Calculated properties

orthorhombic Fe2Ni3Cu (Cmmm, orthorhombic) was studied in r²SCAN, where its magnetic moment per atom equals 1.34 Bohr magnetons per atom.
Within r²SCAN, rhombohedral Li6MoO6 (R-3, rhombohedral) is found to have a magnetic moment per atom of 0.00 Bohr magnetons per atom.
Within r²SCAN, LiInTi2O6 (Pmc21) is found to have a magnetic moment per atom of 0.00 Bohr magnetons per atom.
trigonal KTaMoO6 (P3, trigonal) was studied in r²SCAN, where its magnetic moment per atom equals 0.00 Bohr magnetons per atom.
Within r²SCAN, tetragonal Fe2Pd (I4/mmm, tetragonal) is found to have a magnetic moment per atom of 2.12 Bohr magnetons per atom.
rhombohedral K2Cd2W2Te4I3Cl3 (R3, rhombohedral) was studied in r²SCAN+rVV10, where its magnetic moment per atom equals 0.00 Bohr magnetons per atom.
tetragonal Cu2MoO4 (P4/nbm, tetragonal) was studied in r²SCAN+U, where its magnetic moment per atom equals 0.00 Bohr magnetons per atom.
LaYSn2O7 (Imma) was studied in r²SCAN, where its magnetic moment per atom equals 0.00 Bohr magnetons per atom.